DFT results

Formula; Space group; System; Theory; Result
Al₆SnAu; P4/mmm; 1 + 1 superlattice; GGA-PBE; computed E_gap 0.00 eV
Hf₃O; P6₃22; -; SevenNet-l3i5 (machine-learned potential); enthalpy of formation -1.37 eV atom⁻¹
ZrNbCN; P4/mmm; 1 + 1 superlattice; PET-OMAD-S (machine-learned potential); enthalpy of formation -1.16 eV atom⁻¹
InTe; -; sheet; HSE06 hybrid DFT; CBM depth below vacuum 3.58 eV